Relaxed structures from a DFT study of the recoil ejection of AlCl from the surface of initially bare Al(100), then modified (added Cl: 12.6 per nm²)

They can include metastable forms, forms that only their symmetry keeps from distorting, and reference structures, such as a clean host or a free molecule. Many lattices were held, and may come from another functional. Learned potentials proposed many of the starting structures, and made any amorphous part.

A slab (80 Al and 16 Cl atoms), relaxed in r2SCAN with the first 32 atoms held:
96
Lattice="11.281 0 0 0 11.281 0 0 0 27.3" pbc="T T F"
Al 1.41 1.41 2
Al 4.23 1.41 2
Al 7.051 1.41 2
Al 9.871 1.41 2
Al 1.41 4.23 2
Al 4.23 4.23 2
Al 7.051 4.23 2
Al 9.871 4.23 2
Al 1.41 7.051 2
Al 4.23 7.051 2
Al 7.051 7.051 2
Al 9.871 7.051 2
Al 1.41 9.871 2
Al 4.23 9.871 2
Al 7.051 9.871 2
Al 9.871 9.871 2
Al 0 0 3.994
Al 2.82 0 3.994
Al 5.641 0 3.994
Al 8.461 0 3.994
Al 0 2.82 3.994
Al 2.82 2.82 3.994
Al 5.641 2.82 3.994
Al 8.461 2.82 3.994
Al 0 5.641 3.994
Al 2.82 5.641 3.994
Al 5.641 5.641 3.994
Al 8.461 5.641 3.994
Al 0 8.461 3.994
Al 2.82 8.461 3.994
Al 5.641 8.461 3.994
Al 8.461 8.461 3.994
Al 1.377 1.397 6.115
Al 4.232 1.399 6.075
Al 7.084 1.402 6.092
Al 9.872 1.401 6.09
Al 1.403 4.234 6.112
Al 4.221 4.232 6.059
Al 7.092 4.239 6.096
Al 9.875 4.235 6.067
Al 1.381 7.036 6.086
Al 4.228 7.038 6.073
Al 7.091 7.04 6.109
Al 9.876 7.043 6.078
Al 1.371 9.87 6.096
Al 4.236 9.865 6.06
Al 7.058 9.877 6.114
Al 9.869 9.875 6.068
Al 5.599 2.844 7.987
Al 5.584 5.632 8.046
Al 2.86 8.458 7.997
Al 2.878 11.26 8.044
Al 2.786 2.825 8.129
Al 8.531 2.839 8.136
Al 2.78 5.622 8.144
Al 11.279 5.627 8.117
Al 5.68 8.452 8.116
Al 8.472 8.473 8.144
Al 11.226 8.452 8.135
Al 5.674 11.263 8.132
Al 8.467 11.279 8.134
Al 0 2.821 8.154
Al 8.515 5.617 8.159
Al 11.233 11.234 8.166
Al 7.039 1.49 9.987
Al 4.188 4.186 10.023
Al 7.043 4.218 10.016
Al 1.396 7.084 10.041
Al 1.434 9.806 10.021
Al 4.314 9.784 10.001
Al 1.397 1.347 10.054
Al 4.275 1.484 10.078
Al 7.063 7.032 10.058
Al 4.153 7.087 10.121
Al 2.958 11.172 11.641
Al 5.562 5.57 11.714
Cl 0.189 6.163 11.772
Cl 7.981 0.666 11.889
Cl 0.289 2.281 11.946
Cl 8.326 8.009 11.895
Cl 8.695 3.847 13.084
Cl 10.807 10.457 13.349
Cl 5.481 2.598 13.425
Cl 2.758 4.537 13.414
Cl 5.689 9.671 13.445
Cl 2.556 8.008 13.531
Al 7.544 2.137 13.6
Al 1.46 6.202 13.681
Al 7.106 8.155 13.746
Cl 2.697 0.407 13.797
Al 0.503 0.981 13.759
Cl 5.978 6.189 13.841
Cl 0.091 6.049 15.239
Cl 8.052 1.07 15.313
Cl 8.309 8.212 15.424
Cl 0.226 2.124 15.456
